Crystal & System & Theory & Remark & Result \\
\hline
MoO(OH)Br$_2$ adsorbed on the Si-terminated (10$\bar{1}$1) surface of hexagonal MoSi$_2$ & - & optB88-vdW//rev-vdW-DF2 & the same calculation in rev-vdW-DF2 missed its lab check & reaction energy to form it from solid molybdenum and gaseous HBr, H$_2$O and H$_2$ -4.15 eV \\
CH$_2$N(C)CHC adsorbed at the Ni-terminated (100) face of δ-Ni$_2$Si, with axes b < a < c & - & rev-vdW-DF2 & this method missed its lab check & formation energy relative to CH$_4$(g), NH$_3$(g) and H$_2$(g) 7.00 eV \\
V_O defect in the interface region of a-Al$_2$O$_3$ on a-InGaZnO$_4$ & 0.7 Å into the amorphous InGaZnO4 from interface 2, at a site bonded to 1 Al + 1 Ga + 1 In, Fermi level at the VBM of amorphous InGaZnO4, against O2 molecules & r2SCAN & one site in one model; not converged with the cell's size; a lower structure may be missing; not checked against measurements & formation energy for a defect charge of +2 0.86 eV \\
CHCHCHC(CH)CHC/Rh(111) & - & RPBE//rev-vdW-DF2 & the same calculation in rev-vdW-DF2 missed its lab check & E$_{form}$ using CH$_4$ gas and H$_2$ gas as references 9.37 eV \\
CFCO/Cu(111) & - & RPBE//rev-vdW-DF2 & the same calculation in rev-vdW-DF2 missed its lab check & formation energy relative to H$_2$O(g), CH$_4$(g), HF(g) and H$_2$(g) 6.04 eV \\
chlorine interstitial defect in amorphous In-Ga-Zn oxide of metal composition In:Ga:Zn = 2:1:1 & at a site where it rests at charge -1 as a chloride ion, with Cl bonded to Ga at 2.56 Å, In at 2.62 Å, In at 2.66 Å, Fermi level at the conduction band minimum, against ½Cl2 & HSE06 & a learned potential made the glass; not checked against measurements; one site in one model; includes a lasting rearrangement of the glass & energy of formation for charge state -1 0.12 eV \\
SiClF$_2$ on Si-terminated TaSi$_2$(10$\bar{1}$2) & - & rev-vdW-DF2 & this method missed its lab check & formation energy relative to HF(g), SiH$_4$(g), HCl(g) and H$_2$(g) -4.05 eV \\
MoBr$_2$/Mo(110) & - & optB88-vdW//rev-vdW-DF2 & the same calculation in rev-vdW-DF2 missed its lab check & formation energy (reference species: Mo(s), HBr(g), H$_2$(g)) -3.41 eV \\